formula	case	functional	remark	result
4H-SiC	interstitial Au atom (Au_i), total magnetic moment 0 μB for q = +1 and 1 μB for q = 0, metastable configuration at q = +1	HSE06 hybrid DFT	one charge is never the lowest (negative U); such values missed their lab check	0 K emission peak width (FWHM) for capture of a CBM electron by the +1 charge state 0.33 eV; PL band width W(0 K) for hole capture by the 0 state 0.33 eV
baddeleyite-type HfO2	interstitial Ta atom (Ta_i), spin magnetic moments of 0 and 1 μB in charge states +3 and +2, respectively	HSE06 hybrid DFT	the spin is unsure; a lower electronic state was found; the host also self-traps holes; such values missed their lab check	PL band width W(0 K) for hole capture by the +2 state 0.47 eV
beta-Si3N4	N vacancy defect (VN), N sublattice position coordinated by 3 Si atoms, mean separation 1.74 Å, total spin magnetization 0 μB (charge state -1), 1 μB (charge state -2), metastable state of the -2 defect	r2SCAN meta-GGA	such values missed their lab check	PL band width W(0 K) for hole capture by the -2 state 0.60 eV
Si-I	interstitial H atom (H_i), total magnetic moment 1 μB for q = 0 and 0 μB for q = -1, metastable configuration at q = 0	HISS	one charge is never the lowest (negative U); such values missed their lab check	0 K emission peak width (FWHM) for capture of a CBM electron by the 0 charge state 0.16 eV; PL band width W(0 K) for hole capture by the -1 state 0.14 eV